bixbyite In2O3 [Ia-3], Mo on In's site next to a vacancy of In, charge +1, spin 1/2, on the In site with 6 O at a mean 2.18 Å and the In site with 6 O at a mean 2.19 Å, about C1 symmetry, nucleus: In with 6 O at 2.11 to 2.22 Å, 2.16 Å from the atom with the most spin by r²SCAN on HSE06 geometries (remark: this charge is never the stable one) => quadrupole coupling eQVzz/h of ¹¹⁵In -100 MHz, net spin on the atom (in its Voronoi cell) -0.006 electrons